First-principles data

* germanium vacancy (V_Ge) near the interface of SiO2 with (110)-oriented Si0.75Ge0.25 biaxially strained to match silicon, interface 2, 4.6 Å into Si0.75Ge0.25, 4×Si coordination: HSE06 (remark: one site in one model; a nearby site is lower; a lower state of another sort isn't counted; includes a wider rearrangement of the stack; the carrier is trapped on other atoms nearby; its rebonding leaves an atom further out short of a bond; this method missed its lab check) spacing of the (q/q−1) and (q+1/q) charge transition levels, U_eff = ε(q/q−1) − ε(q+1/q), at q = -1 -2.94 eV
* gas-phase ligand exchange SiCl(CH3)3 + SiCl(CH3)3 → SiCl2(CH3)2 + Si(CH3)4: ωB97M-V//ωB97X-D3(BJ) (remark: not checked against measurements; one step's saddle wasn't found in DFT) TS enthalpy at 298 K relative to separated reactants (singlet pathway, step 1 of 2) 224.0 kJ mol⁻¹
* MoP (space group P-6m2), WC-type, (0001)[2-1-10] shear, other stress components relaxed: r2SCAN small-strain shear modulus 175 GPa
* amorphous In-Ga-Zn oxide (In:Ga:Zn = 4:2:3), O atom (bonded to 2 In and 2 Ga; 3.20 Å from the defect) at an O vacancy with one H 3.4 Å away (charge -1; as H on metal; the missing O was bonded to 1 In, 1 Ga and 2 Zn; the metals nearest to the vacant site are In at 1.4 Å, In at 2.1 Å, In at 2.1 Å, Zn at 3.0 Å and Ga at 3.4 Å): HSE06 on r2SCAN geometries (remark: such values missed their lab check; a learned potential made the glass; metals trap two of the electrons, and in HSE06 such forms are almost never as stable as charge +1) ¹⁷O NMR quadrupolar coupling parameter C_Q 2.37 MHz